Simulation summary

At the DFT (r2SCAN) level, NaTl2PO4 in P21/m shows an enthalpy of formation of -1.90 eV atom⁻¹.
According to DFT (r2SCAN), Ba<sub>5</sub>Pd<sub>4</sub>As<sub>4</sub> in No. 71 has an enthalpy of formation of -1.07 eV atom⁻¹.
According to HSE06+D3, Nb<sub>6</sub>Mo<sub>3</sub>O<sub>18</sub>(SeO<sub>3</sub>)<sub>4</sub>(SeO<sub>4</sub>)<sub>2</sub> in No. 5 has an enthalpy of formation of -1.67 eV atom⁻¹.
At the DFT (r2SCAN) level, Y<sub>2</sub>ON in No. 123 shows an enthalpy of formation of -2.56 eV atom⁻¹.
At the r2SCAN+rVV10 level, AuGaO2 in P63/mmc shows an enthalpy of formation of -1.38 eV atom⁻¹.
At the r2SCAN+rVV10 level, Sr<sub>2</sub>SiSe<sub>4</sub> in No. 11 shows an enthalpy of formation of -1.62 eV atom⁻¹.
At the DFT (r2SCAN) level, langbeinite sulfate of potash magnesia shows an enthalpy of formation of -2.13 eV atom⁻¹.
As measured, BeS (F-43m) has a formation enthalpy of -234.3 kJ/mol (298 K). At the hybrid DFT (HSE06) level, zinc-blende beryllium sulfide shows an enthalpy of formation of -1.20 eV atom⁻¹.